First-principles data

Compound	Space group	System	Method	Remark	Result
Σ3 (774)/(558) ATGB with a [1-10] tilt axis in bcc-Ta	-	-	DFT-r2SCAN	not checked against measurements	work of separation of the perfect crystal along the grain boundary planes 5.84 J m⁻²
reaction GeO(OH)2(g) → Ge(OH)2(g) + O(g)	-	-	PBE0-D3(BJ)//ωB97X-D3(BJ)	not checked against measurements	dissociation energy at 0 K 3.39 eV
SiF2(ads) on TiSi2(021) (C49 structure, Si termination, a < c < b)	-	-	r2SCAN+rVV10//rev-vdW-DF2	the same calculation in rev-vdW-DF2 missed its lab check on binding energies	harmonic free energy of adsorption at 10 Pa and 200 °C -1.09 eV; harmonic free energy of adsorption at 10 Pa and 300 °C -0.84 eV; harmonic free energy of adsorption at 10 Pa and 400 °C -0.59 eV
Si replacing a host Hf atom at the head-to-tail 90° domain wall lying in the (011) plane of orthorhombic Hf0.5Zr0.5O2 (Pca2_1, No. 29)	-	a twin that exchanges b and c, by the operation (a,c,b), cations ordered in planes that alternate along a, charge 0, defect at (0, 0, 0) of the non-polar parent's cell, one defect per 75 Å² of wall	r2SCAN+rVV10	-	shortest Si bond length at the most stable site at the domain wall 1.67 Å; Bader charge on Si at the lowest-energy domain-wall site 3.30 e; shortest Si bond length in the preferred domain 1.76 Å; Bader charge on Si in the energetically favored domain 3.29 e
F⁻ attack on a SiF3-OSi(OSiH3)3 cluster representing SiO2 with Si–O bond rupture in aqueous medium	-	3 further explicit waters, etchant at 1 mol/L, associative path	ωB97M-V/SMD//B3LYP-D4	this method missed its lab check	reactant-complex free energy at 25 °C, referenced to the free reactants 28.5 kJ/mol; G(first intermediate, adduct) − G(separated reactants) at 25 °C -40.1 kJ/mol; ΔG_TS2 relative to the free reactants (Si-O bond forming, T = 25 °C) -24.2 kJ/mol; relative free energy at 25 °C of the adduct formed as the second intermediate, with the sum of the isolated reactants set to zero -43.8 kJ/mol; ΔG(separated reactants → TS3) at 25 °C with 3 H transfers in TS3 -3.7 kJ/mol; Gibbs free energy of the third intermediate (adduct) relative to the separated reactants at 25 °C -15.5 kJ/mol
amorphous Ga2O3	-	O atom (bonded to 3 Ga; 2.69 Å from the defect) at interstitial H (charge -1; as a hydroxyl; nearest metals Ga at 2.3 Å, Ga at 2.5 Å, Ga at 2.6 Å, Ga at 2.9 Å and Ga at 3.2 Å)	HSE06 on r2SCAN geometries	such values missed their lab check; a learned potential made the glass; metals trap two of the electrons, and in HSE06 such forms are almost never as stable as charge +1; includes a lasting rearrangement of the glass	¹⁷O C_Q 5.91 MHz
bare Cu(111)	-	inhibitor layer of 1,2-ethanedithiol (bound by ethanedithiol → C2H5S2* + ½ H2), 1.48 nm² cell	rev-vdW-DF2//r2SCAN+rVV10	r2SCAN+rVV10 missed its lab check on layers' densities and losses	saturation packing density, limited by available sites or by a loss of over 1.2 eV in energy gain relative to the first molecule 6.1 molecules per nm²
O-site F dopant in low-density a-InGaZnO4 (4.75 g/cc)	-	charge -1, as a fluoride ion, with two electrons trapped near it, with F bonded to Zn at 2.05 Å, Zn at 2.07 Å, In at 2.22 Å	DFT-r2SCAN	a learned potential made the glass; in a larger cell the conduction band may take its electrons	largest harmonic vibrational wavenumber with only the defect atoms free to move 338 cm⁻¹; net charge on that F (Bader partitioning) -0.80 e
2H-WS2	P63/mmc	As on S's site, with the pure elements as reservoirs	DFT-HSE06	not checked against measurements	formation energy (EF = Eg/2) 1.38 eV; stable charge state q at midgap EF -1 e; ΔEf(q = -1) with the Fermi energy at the VBM 2.17 eV
the reaction Sc(CH3CH(CH2)CH3)Cp2* → Sc(CH3C(CH2)CH3)Cp2* + H* on Al/Sc-terminated Al3Sc(111)	-	-	rev-vdW-DF2	this method puts whole depositions too far uphill; a pose with a barely broken bond is lower	energy change of the surface reaction, each species adsorbed on its own 0.15 eV
(0001)-oriented alpha-quartz SiO2 substrate with 9.7 geminal surface hydroxyls per nm²	-	ordered monolayer of the aminosilane C8H21NSi (O-H* + R-SiMe2(NMe2) → O-SiMe2R* + HNMe2, R = butyl)	BEEF-vdW on rev-vdW-DF2 geometries	not checked against measurements; a small difference, which magnifies errors	ΔE_rxn per additional molecule for a coverage change from 1.95 to 2.44 nm⁻² (exothermic if negative) -0.7 eV; ΔE_rxn per additional molecule for a coverage change from 2.44 to 3.25 nm⁻² (exothermic if negative) 1.4 eV
amorphous In-Ga-Zn-O (In:Ga:Zn = 4:2:3)	-	In atom (bonded to 6 O at 2.09 to 2.25 Å) (the lower in coupling of 2 such), defect-free, quenched sample 2	r2SCAN with semicore states	such values missed their lab check, which had only other elements; a learned potential made the glass	¹¹⁵In quadrupole coupling C_Q (eQV_zz/h) 101 MHz
clean Si(111)-(2×2) adatom reconstruction	-	reaction SiH2Cl2(g) → SiH2Cl* + Cl* (dissociative adsorption; SiH2Cl goes to the Si rest atom and Cl to the Si adatom) at an adatom and the nearest rest atom (bare Si and bare Si), 1.54 nm² cell	transition-state theory on HSE06-D3(BJ)//r2SCAN+rVV10	r2SCAN+rVV10 missed its lab check on barriers	log rate (base 10, s⁻¹ per free site) with the gas at 1 Torr as the initial state, at 400 °C 2.7; log rate (base 10, s⁻¹ per free site) with the gas at 1 Torr as the initial state, at 600 °C 2.5; log rate (base 10, s⁻¹ per free site) with the gas at 1 Torr as the initial state, at 800 °C 2.4; log rate (base 10, s⁻¹ per free site) with the gas at 1 Torr as the initial state, at 1000 °C 2.3; common logarithm of the rate constant in s⁻¹ for the adsorbed reactant to cross the barrier at 400 °C 9.7; common logarithm of the rate constant in s⁻¹ for the adsorbed reactant to cross the barrier at 600 °C 10.1
wurtzite AlN with 8.33% Sc on the cation sublattice	-	(0001) film at +1% biaxial strain, one quasi-random Al44Sc4N48 cell, single domain	r2SCAN+rVV10	not checked against measurements	stiffness matrix element C11 363 GPa; stiffness matrix element C12 132 GPa; stiffness matrix element C13 116 GPa; stiffness matrix element C33 302 GPa; stiffness matrix element C44 121 GPa
appearance of Cl⁺ from gaseous InCl(NH3) under electron impact (co-products: In(NH3) + 2 e⁻)	-	-	CCSD(T)//ωB97X-D3(BJ)	not checked against measurements	thermodynamic threshold energy at 0 K 17.43 eV
CuAl2	I4/mcm	free-standing 1.12 nm thick (101) film, 18 atomic layers, both faces Al-terminated and cut 0.34 Å above the next Cu layer, 300 K, current along [010]	RPBE on rescaled r2SCAN geometries	not checked against measurements; partly reconstructed from the ideal cut	ballistic conductance per width G/W at -0.2 eV relative to the Fermi level 9.22 G₀/nm; ballistic conductance per width G/W at -0.1 eV relative to the Fermi level 8.87 G₀/nm; ballistic conductance per width G/W at +0.1 eV relative to the Fermi level 9.39 G₀/nm; ballistic conductance per width G/W at +0.2 eV relative to the Fermi level 9.20 G₀/nm
dissociation of adsorbed HF into F* and H* on Ru(0001) at a F precoverage of 9.8 nm⁻²	-	1.02 nm² cell	RPBE//rev-vdW-DF2	not checked against measurements; an adsorbed state may be short-lived	energy change of the surface reaction, each species adsorbed on its own 0.59 eV
[Ge(C3H3O4)(OH)3(H2O)](aq) + C3H4O4 ⇌ [Ge(C3H2O4)2(H2O)2](aq) + 2 H2O	-	ligand, in any protonation state: malonate	PBE0-D3(BJ)/SMD//B3LYP-D4 with 12 explicit outer waters	not checked against measurements, and ωB97M-V/SMD's mean absolute error on binding constants is 1.8 log units	log K value for the reaction at 25 °C 4.3
gaseous GaBr3(PMe3)	-	name: tribromo(trimethylphosphine)gallium	binary-encounter-Bethe (BEB) theory on Hartree-Fock orbitals with an ωB97M-V threshold	not checked against measurements	total electron impact ionisation cross-section at 10 eV 0.0862 Å²; total electron impact ionisation cross-section at 12 eV 1.32 Å²; total electron impact ionisation cross-section at 15 eV 4.78 Å²; total electron impact ionisation cross-section at 20 eV 10.8 Å²; total electron impact ionisation cross-section at 30 eV 18.9 Å²; total electron impact ionisation cross-section at 50 eV 25.0 Å²
amorphous indium-zinc oxide (1:5 In:Zn)	-	Zn atom (neighbours O at 1.88 and 1.89 Å; nearest metal Zn at 2.48 Å; 2.3 Å from the defect) with the most spin in its sphere at an O vacancy (charge +1; the missing O was bonded to 1 In and 3 Zn; nearest metals Zn at 1.7 Å, Zn at 2.3 Å, Zn at 2.4 Å, In at 2.6 Å and Zn at 3.3 Å)	HSE06 on r2SCAN geometries	a learned potential made the glass; this form is never the stable one in HSE06	s-like net spin within the atom's PAW radius 0.079 electrons; atomic p spin population (PAW sphere) 0.061 electrons; d spin density integrated over the atom's PAW sphere 0.008 electrons
isolated He⁰–Y⁰ atom pair	-	lowest electronic state found, classical scattering by the repulsive part of the potential, He striking Y at rest, by laboratory energy	scalar-relativistic r2SCAN	not checked against measurements	nuclear stopping cross section at 105 eV 14.5 eV Å²; nuclear stopping cross section at 314 eV 21.0 eV Å²; nuclear stopping cross section at 1045 eV 26.4 eV Å²; nuclear stopping cross section at 3135 eV 27.2 eV Å²
gaseous Ni(EtCp)(OH)	-	name: (ethylcyclopentadienyl)(hydroxo)nickel	ωB97X-D3(BJ)	-	Hirshfeld charge on Ni 0.30 e; Hirshfeld group charge of the ethyl-substituted Cp ligand -0.03 e; Hirshfeld (stockholder) charge of coordinated OH -0.27 e; integrated spin density on the Ni atom (Hirshfeld partitioning) 1.48; Hirshfeld spin population on the ethylcyclopentadienyl ligand 0.32; OH ligand Hirshfeld spin population 0.20
Ni_4/ML-MoS2 (ML = monolayer)	-	unreacted with the surface	r2SCAN+rVV10	this method missed its lab check	energy of the heaped or upright form less the flat-lying form 0.54 eV
aqueous oxidation of the Si-Si bond of Si(AsH2)(SiH3)(OH)-SiH3 (a cluster model of silicon with arsenic) by HO2⁻	-	3 further explicit waters, etchant at 1 mol/L, multistep oxidation	B3LYP-D4/C-PCM	this method missed its lab check	increase in Gibbs energy at 25 °C across the pair of points setting the barrier in ωB97M-V 46.7 kJ/mol